Simulation summary

## Cu(111) (clean surface), reaction Hf(NMe2)4 → C8H23HfN4* + H* (by C-H scission; Hf(NMe2)4 = tetrakis(dimethylamido)hafnium) at a full inhibitor layer of butanoic acid (bound by nPrCOOH → C4H7O2* + ½ H2; 6.1 per nm²), less one molecule per cell,, 1.48 nm² periodic slab model
rev-vdW-DF2//r2SCAN+rVV10 results
remark: not checked against measurements; an unconfirmed saddle; the inhibitors move aside, over an unknown barrier
transition-state energy relative to the separated reactants: 2.02 eV
Ea from the adsorbed state: 2.54 eV

## amorphous HfO2 with 6.7×10¹⁴ OH/cm², reaction O-[C6H12BO2]* + HfCl4 → O-HfCl3* + [C6H12BO2]Cl at a full inhibitor layer of pinacolborane (bound by HBpin + H* → BC6H12O2* + H2; 3.3 per nm²), less one molecule per cell,, 1.19 nm² periodic slab model
HSE06-D3(BJ)//r2SCAN+rVV10 results
remark: not checked against measurements; one patch of a glass that a learned potential made
transition-state energy relative to the separated reactants: 0.40 eV
Ea from the adsorbed state: 1.15 eV
ΔEr for forming the adsorbed products from the non-interacting reactants: 0.18 eV
ΔE_rxn (separated reactants → separated products): 0.75 eV

## Ru(0001) (clean surface), reaction [C2H5S]* + Hf(NMe2)4 → NMe2* + [C2H5S]Hf(NMe2)3 (Hf(NMe2)4 = tetrakis(dimethylamido)hafnium) at a full inhibitor layer of diethyl disulfide (bound by Et2S2 → 2 C2H5S*; 2.5 per nm²), 1.57 nm² periodic slab model
rev-vdW-DF2//r2SCAN+rVV10 results
remark: not checked against measurements; from a constrained structure, not a true saddle
transition-state energy relative to the separated reactants: 1.44 eV
Ea from the adsorbed state: 2.03 eV

## W(110) (clean surface), reaction Ru(tmm)(CO)3 → Ru(tmm)(CO)3* (between the inhibitors; Ru(tmm)(CO)3 = tricarbonyl(trimethylenemethane)ruthenium) at a full inhibitor layer of butanal (bound by butanal → C4H7O* + ½ H2; 4.0 per nm²), less one molecule per cell,, 1.48 nm² periodic slab model
rev-vdW-DF2//r2SCAN+rVV10 results
remark: not checked against measurements; the inhibitors move aside, over an unknown barrier; the top may be a constrained point on the way into the layer; the top may be too high
transition-state energy relative to the separated reactants: 0.56 eV
Ea from the adsorbed state: 1.29 eV

## amorphous Al2O3 surface with 7.2 F atoms per nm², reaction [C6H6N]H* + Ru(EtCp)2 → [C6H6N]Ru(EtCp)* + EtCpH (Ru(EtCp)2 = bis(ethylcyclopentadienyl)ruthenium) at a full inhibitor layer of aniline (bound by aniline → aniline*; 0.9 per nm²), 1.11 nm² periodic slab model
HSE06-D3(BJ)//r2SCAN+rVV10 results
remark: not checked against measurements; an unconfirmed saddle; one patch of a glass that a learned potential made; the slab has a lower form
transition-state energy relative to the separated reactants: 1.21 eV
Ea from the adsorbed state: 2.20 eV

## Mo(110), with half a layer of O in threefold hollows (2×1), reaction Ru(tmm)(CO)3 → C7H5O3Ru* + H* (by C-H scission, on the surface's metal atoms; Ru(tmm)(CO)3 = tricarbonyl(trimethylenemethane)ruthenium), 1.12 nm² cell
rev-vdW-DF2//r2SCAN+rVV10 results
remark: r2SCAN+rVV10 missed its lab check on barriers; the saddle may be that of another motion
transition-state energy relative to the separated reactants: 0.23 eV

## amorphous SiO2 with 4.1×10¹⁴ OH/cm², reaction O-H* + Y(MeCp)3 → O-Y(MeCp)2* + MeCpH (Y(MeCp)3 = tris(methylcyclopentadienyl)yttrium) at a full inhibitor layer of (dimethylamino)trimethylsilane (bound by SiMe3(NMe2) + H* → SiC3H9* + C2H7N; 2.8 per nm²), less one molecule per cell,, 1.45 nm² periodic slab model
r2SCAN+rVV10 results
remark: not checked against measurements; one patch of a glass that a learned potential made; the slab has a lower form
transition-state energy relative to the separated reactants: -0.06 eV
Ea from the adsorbed state: 0.87 eV
change in transition-state energy due to the inhibitor (inhibited − uninhibited, most favorable site on each): 0.81 eV
ΔEr for forming the adsorbed products from the non-interacting reactants: -0.73 eV
ΔE_rxn (separated reactants → separated products): -0.56 eV

## wurtzite-type CoO(0001) surface with a bridging OH coverage of 5.7 nm⁻² (model of the native oxide of Co), reaction Ru(tmm)(CO)3 → C7H5O3Ru* + H* (by C-H scission, and then H2O leaves to the gas; Ru(tmm)(CO)3 = tricarbonyl(trimethylenemethane)ruthenium) at a full inhibitor layer of ethanol (bound by EtOH + OH* → C2H5O* + H2O; 5.7 per nm²), less one molecule per cell,, 1.40 nm² periodic slab model
r2SCAN+rVV10 results
remark: not checked against measurements; from a constrained structure, not a true saddle; the inhibitors move aside, over an unknown barrier
transition-state energy relative to the separated reactants: 1.68 eV
Ea from the adsorbed state: 2.10 eV
change in transition-state energy due to the inhibitor (inhibited − uninhibited, most favorable site on each): 1.45 eV

## clean TiN(100), reaction Si2Cl6 → SiCl3* + SiCl3* at a full inhibitor layer of butanethiol (bound by BuSH → C4H9S* + ½ H2; 5.6 per nm²), 1.78 nm² periodic slab model
optB88-vdW//r2SCAN+rVV10 results
remark: not checked against measurements; from a constrained structure, not a true saddle; the inhibitors move aside, over an unknown barrier; the reference layer relaxed to a lower form
transition-state energy relative to the separated reactants: 5.78 eV
Ea from the adsorbed state: 6.32 eV
change in transition-state energy due to the inhibitor (inhibited − uninhibited, most favorable site on each): 8.33 eV

## disordered RuO2 layer on Ru(0001), with 3.8 OH per nm² (a model of ruthenium's native oxide), reaction HfCp(OMe)3 → Hf(C5H5)(OMe)2* + OMe* (HfCp(OMe)3 = (cyclopentadienyl)trimethoxohafnium), 1.57 nm² cell
rev-vdW-DF2//r2SCAN+rVV10 results
remark: r2SCAN+rVV10 missed its lab check on barriers; its electronic state is in doubt; one patch of a glass that a learned potential made; the saddle may be that of another motion
transition-state energy relative to the separated reactants: -0.45 eV